Simulation summary

r2SCAN+D3(BJ) gives bromine on the sulfur site (site 3 of 7) in triclinic S7 Ta1 Te1 W3 [P1, No. 1] (1 in every 14 substituted) a cell parameter a of 3.258 Å, a unit-cell edge length b of 5.624 Å, a lattice constant c of 13.10 Å, a mean dopant–neighbour distance over the 3 closest atoms of 2.613 Å and a relative change in volume per atom of 1.117 %.

r²SCAN gives a neutral germanium antisite on the platinum site in orthorhombic Ca2 Ge1 Pt2 [Fdd2, No. 43] (calculated in a cell of 30 atoms) a DOS within ~0.4 eV of E_F of 0.357 states/eV per atom.

PET-OMat-S (machine-learned potential) predicts that orthorhombic Co10 Mo1 Ta4 W1 [Fmmm, No. 69] has a volume of 13 Å^3/atom.

r²SCAN predicts that a neutral francium-site vacancy in cubic F6 Fr1 Mn1 Rb1 [F4̄3m, No. 216] (calculated in a cell of 36 atoms) has a mean radial shift ⟨Δr⟩ of the defect's first neighbours (negative if inward) of 0.044 Å and a maximum host-atom displacement of 0.051 Å.

PBEsol+DMFT predicts that In substituting for Ag in FePd9Ag2 [P4/mmm] (1 in 4) has a largest local d moment surviving at long times in the paramagnet of 2.873 μB and a maximum short-time (τ = 0) d-shell moment of 2.973 μB.

PBEsol predicts that a (101) thin film of In2 Pt1 (ca. 11 Å thick, outermost indium exchanged for gallium) has a work function φ of 4.5 eV.

HISS predicts that the (110) surface of NbPdGa [I4mm] (8.2 Å film) has a computed band gap of 0.0 eV.

HISS gives the (11-20) surface of Pd2Cu7 [P-31m] (6.8 Å film) a DOS within ~0.2 eV of E_F of 0.262 states/eV per atom.

PBEsol gives the (010) surface plane of monoclinic Cd2 Mg2 S3 Se1 [Cm, No. 8] (6.2-Å-thick slab) an ionisation energy of 6.0 eV.

r²SCAN gives lead on a lattice site in tetragonal Al [I4/mmm, No. 139] (1 in every 36 substituted) a DOS within ~0.4 eV of E_F of 0.362 states/eV per atom.

PBEsol gives calcium on the silver site in monoclinic Ag2 Cr2 O7 [C2/m, No. 12] (1 in every 6 substituted) a total spin moment per cell of 1 μB and a highest spin moment of any atom of 0.168 μB.

MACE-MPA-0+D3(BJ) (machine-learned potential) predicts that In substituting for Al (site 3 of 6) in Al4As3Sb [Cm] (1 in 24) has a substitution energy E_sub of 0.4 eV.

r²SCAN gives rhombohedral In1 Mg2 N1 [R3̄m, No. 166] a cell parameter a of 3.219 Å and a lattice constant c of 22.66 Å.

HSEsol gives tetragonal As1 In4 P2 Sb1 [P4̄m2, No. 115] a computed largest energy gap near the Fermi level of 0.575 eV and a computed E_LUMO − E_HOMO of 0.575 eV.

HSE06 predicts that lead on the indium site in tetragonal Cd1 In2 Se4 [I4₁/amd, No. 141] (1 in every 8 substituted) (remark: doubtful: it includes the strain energy of another functional's geometry) has a substitution energy E_sub of 1.4 eV.

r²SCAN gives Sn substituting for Al in V3Al [Pm-3n] (1 in 8) a DOS within ~0.4 eV of E_F of 1.376 states/eV per atom.

PBEsol predicts that the (112̄0) surface plane of hexagonal Ce1 Pd1 Sb1 [P6₃/mmc, No. 194] (9.1-Å-thick slab) has a computed band gap of 0.0 eV.

PBEsol predicts that the (001) surface plane of monoclinic Pd5 Te2 [C2/m, No. 12] (11.8-Å-thick slab) (remark: doubtful: a label or description may not fit the structure that was computed) has a DOS within ~0.2 eV of E_F of 0.640 states/eV per atom.

r²SCAN predicts that a neutral Sn vacancy in SrSnS2F [P4/nmm] (40-atom cell, from the pure elements) (remark: doubtful) has an E_form of 2.5 eV.

HSE03 gives the (110) surface plane of monoclinic Nb1 P2 [C2/m, No. 12] (6.0-Å-thick slab) a computed band gap of 0.0 eV.

PBEsol predicts that orthorhombic Nb1 Pt6 Ta1 [Pmm2, No. 25] has a volume of 15 Å^3/atom.

r2SCAN+D3(BJ) predicts that a 2D sheet of rhombohedral C1 F2 Sc2 [R3̄m, No. 166] (N = 3 layers) has a conduction band minimum below the vacuum level of 3.8 eV.

HSE06 gives aluminum on the zinc site (4-fold site) in tetragonal Th1 Zn4 [I4/mmm, No. 139] (1 in every 20 substituted) a substitution energy E_sub of -0.5 eV.

PET-OMat-S (machine-learned potential) predicts that Se substituting for B (7-fold site) in alpha-B [R-3m] (1 in 48) has a substitution energy E_sub of 4.9 eV.

r2SCAN-L predicts that TaW4Ir5 [P4/mmm] has a DOS within ~0.2 eV of E_F of 0.523 states/eV per atom.

rMS-RPBEl predicts that P substituting for Si in Zr2TaSiC4 [P3m1] (1 in 4) (remark: doubtful: it includes the strain energy of another functional's geometry) has a substitution energy E_sub of 1.4 eV.

PBEsol gives the (100) surface plane of orthorhombic Au1 Cu1 La2 [Pmn2₁, No. 31] (9.3-Å-thick slab) a surface formation energy of 1.0 J/m².

LDA gives the (11-20) surface of NaGeP [P63mc] (3.6 Å film) an ionisation energy of 3.9 eV.

LDA gives Sn substituting for As (site 2 of 2) in In4As3Sb [I-42m] (1 in 12) (remark: doubtful) a total spin moment per cell of 0.105 μB and a highest spin moment of any atom of 0.012 μB.

HSE06+D3(BJ) predicts that a neutral sulfur-site vacancy (site 6 of 6) in monoclinic Mo3 S6 Se2 V1 [Cm, No. 8] (24 atoms per supercell, pure elements as reference) (remark: doubtful: it includes the strain energy of another functional's geometry) has an E_form of 3.3 eV.

HSE06 gives palladium on the nickel site in hexagonal Ge1 Ni2 Sr1 [P6₃/mmc, No. 194] (1 in every 16 substituted) a substitution energy E_sub of -0.6 eV.

OFR2 predicts that a neutral oxygen interstitial in tetragonal Pd1 Pt6 V1 [P4/mmm, No. 123] (calculated in a cell of 32 atoms) has a DOS within ~0.4 eV of E_F of 1.036 states/eV per atom.